Calculated properties

MgP<sub>2</sub> (Cmce, no. 64), P-site Pb (3-fold site), on 1 of 48 sublattice sites / PBEsol+D3(BJ) (remark: doubtful: the moment doesn't fit the electron count, so bands are partly filled on this k-mesh) / computed highest occupied to lowest unoccupied eigenvalue gap: 0.000 eV
Na2Nb2Se3S (P3m1), (11-20) surface, 8.7 Å film / WC (remark: doubtful: it includes the strain energy of another functional's geometry) / surface formation energy: 1.07 J/m^2
Sb<sub>2</sub>AsS<sub>2</sub> (C2/m, no. 12), S-site Ru (3-fold site), on 1 of 12 sublattice sites / rVV10 / substitution energy E<sub>sub</sub>: 2.78 eV
delafossite AgGaO<sub>2</sub> (R-3m, no. 166), Ag-site Bi, on 1 of 13 sublattice sites / r²SCAN (remark: doubtful: two programs disagree under PBEsol) / largest local magnetic moment (spin contribution): 0.246 μ_B
alpha-Cu<sub>3</sub>V<sub>2</sub>O<sub>8</sub> (P-1, no. 2), vanadium-site Mo, on 1 of 4 sublattice sites / r²SCAN+rVV10 / net μ<sub>spin</sub> per cell: 5 μ_B / largest local magnetic moment (spin contribution): 0.638 μ_B
Ba3Pd3GaSi2Ge6 (Fmm2) / GGA-PBEsol / atomic volume: 20.8 A^3/atom
SrZnCl4 (I41/a), (001) surface, 3.6 Å film / SG4 / CBM depth below vacuum: 2.67 eV
Nb<sub>5</sub>VW<sub>4</sub> (P4/mmm, no. 123) / HSE12 / computed E<sub>gap</sub>: 0.00 eV
Lu<sub>4</sub>Ru<sub>7</sub>Ge<sub>6</sub> (Im-3m, no. 229) / optB88-vdW / average DOS within approximately ±0.4 eV of the Fermi level: 0.759 states/eV per atom
Ba<sub>2</sub>GeNAs (P2<sub>1</sub>/m, no. 11), (010) facet, film thickness 6.3 Å / LDA / CBM depth below vacuum: 2.43 eV
PdAg<sub>3</sub> (P6<sub>3</sub>/mmc, no. 194), (0001) facet, film thickness 11.6 Å / r²SCAN-L (remark: doubtful) / average DOS within approximately ±0.2 eV of the Fermi level: 0.293 states/eV per atom
Ag4SnSiS2Te4 (Cm) / HSE / mass density: 5.557 g/cm3 / mean NN distance: 2.496 angstrom / cell length a: 7.467 angstrom / b lattice parameter: 13.38 angstrom / lattice parameter c: 6.899 angstrom / angle β between the conventional lattice vectors a and c: 91.74 °
Ba<sub>2</sub>Cd (I4/mmm, no. 139), (110) facet, film thickness 14.8 Å / HISS (remark: doubtful: it includes the strain energy of another functional's geometry) / surface formation energy: 0.37 J/m^2
Co<sub>2</sub>Pt (I4/mmm, no. 139), (110) facet, film thickness 5.6 Å / HISS / magnetization M: 1.54 μB/atom
Li<sub>6</sub>UO<sub>6</sub> (R-3m, no. 166), (10-11) facet, film thickness 10.3 Å / rVV10+SOC / CBM depth below vacuum: 2.64 eV
HfZr<sub>3</sub>Nb (P-1, no. 2), (010) facet, film thickness 14.0 Å / HSE (remark: doubtful: it includes the strain energy of another functional's geometry) / surface formation energy: 1.75 J/m^2
HfPd3, (0001) film, about 12 Å thick, with Pt for the outermost Pd / GGA-PBEsol / work function φ: 5.29 eV
Sn<sub>3</sub>PtSSe<sub>7</sub> (P1, no. 1), Se-site Te (site 7 of 7), on 1 of 14 sublattice sites / HSE (remark: doubtful: it includes the strain energy of another functional's geometry) / substitution energy E<sub>sub</sub>: 0.63 eV
La<sub>6</sub>AlCrO<sub>2</sub> (Fm-3m, no. 225) / WC / magnetization M: 0.42 μB/atom
Li3PSe4 (Pmn21) / GGA-PBEsol / E<sub>form</sub>: -0.75 eV per atom
Ga<sub>2</sub>B<sub>4</sub>As<sub>3</sub>Sb<sub>3</sub> (P3m1, no. 156), B-site Al (site 3 of 4), on 1 of 12 sublattice sites / HSE / computed width of the largest electronic gap close to E<sub>F</sub>: 0.764 eV / computed highest occupied to lowest unoccupied eigenvalue gap: 0.764 eV
ordered Hf<sub>0.25</sub>Ti<sub>0.75</sub>MoC<sub>2</sub> (P2/m, no. 10), neutral C vacancy (site 3 of 3), 32-atom supercell / r²SCAN / mean outward relaxation of the nearest neighbours around the defect: 0.144 angstrom / max. displacement of host atoms: 0.166 angstrom
Hf2ZnIn (P4/mmm), (110) surface, 4.3 Å film / LDA / surface formation energy: 1.76 J/m^2
Ti<sub>6</sub>Ta<sub>2</sub>Mo (P-3, no. 147) / PET-OMat-S (machine-learned potential) (remark: without LO-TO splitting) / highest Γ-point phonon frequency: 221 1/cm